DFT results

SnPbTe₂ (P4/mmm, #123) / r2SCAN+rVV10 / formation energy: -0.4 eV per atom
Sn₀.₉₂₉Hf₀.₀₇₁O₂ (P4₂/mnm, #136), random substitutional alloy / r2SCAN meta-GGA / formation energy: -2.0 eV per atom
Mo₃V₃Sb₂ (R32, #155) / r2SCAN meta-GGA / formation energy: -0.2 eV per atom
SiAsSe₃ (R-3, #148) / r2SCAN+rVV10 / formation energy: -0.3 eV per atom
Ti2VO6 (P42/mnm) / r2SCAN+U / formation energy: -3.0 eV per atom
Au₂Ge (Pbcn, #60) / r2SCAN meta-GGA / formation energy: 0.1 eV per atom
PdNb₂Se₂S₄ (C2/m, #12) / r2SCAN+rVV10 / formation energy: -0.9 eV per atom
Mg₀.₇₅Mn₀.₂₅CuSb (F-43m, #216), random substitutional alloy / r2SCAN meta-GGA / formation energy: -0.3 eV per atom
Mg₀.₃₅₇Zn₀.₆₄₃V₂O₆ (C2/m, #12), random substitutional alloy / r2SCAN meta-GGA / formation energy: -2.4 eV per atom
Mg0.75Cr0.25S (Fm-3m), random alloy / r2SCAN meta-GGA / formation energy: -1.4 eV per atom
BaTi₀.₄₇₆Sn₀.₅₂₄O₃ (Pm-3m, #221), random substitutional alloy / r2SCAN meta-GGA / formation energy: -2.9 eV per atom
Ru₀.₂₅Ir₀.₇₅O₂ (P4₂/mnm, #136), random substitutional alloy / r2SCAN meta-GGA / formation energy: -1.0 eV per atom
AgErSe₂ (P2₁2₁2₁, #19) / r2SCAN meta-GGA / formation energy: -1.4 eV per atom
SnF₄ (I4/mmm, #139) / r2SCAN+rVV10 / formation energy: -2.7 eV per atom [lab value: formation enthalpy = -1188 kJ/mol (298.15 K)]
Mo₀.₈₅Pt₀.₁₅S₂ (R3m, #160), random substitutional alloy / r2SCAN+rVV10 / formation energy: -0.8 eV per atom
GaV2O5 (P-1) / r2SCAN meta-GGA / formation energy: -2.5 eV per atom
Cd₀.₁₂₅Zn₀.₈₇₅GeP₂ (I-42d, #122), random substitutional alloy / r2SCAN meta-GGA / formation energy: -0.3 eV per atom
Sr₃Ge₂N₂ (P2₁/m, #11) / r2SCAN meta-GGA / formation energy: -0.8 eV per atom
La₀.₇₅Y₀.₂₅PtAl (Pnma, #62), random substitutional alloy / r2SCAN meta-GGA / formation energy: -1.1 eV per atom
RaAs₂F₁₂ (P1, #1) / r2SCAN+rVV10 / formation energy: -2.8 eV per atom
Mo₂ZrO₈ (C2/m, #12) / r2SCAN+rVV10 / formation energy: -2.5 eV per atom
WBa₂O₅ (Pnma, #62) / r2SCAN meta-GGA / formation energy: -3.0 eV per atom
CaTlSeBr (R3m, #160) / r2SCAN+rVV10 / formation energy: -1.6 eV per atom
IrLaBa (R-3m, #166) / r2SCAN+rVV10 / formation energy: -0.4 eV per atom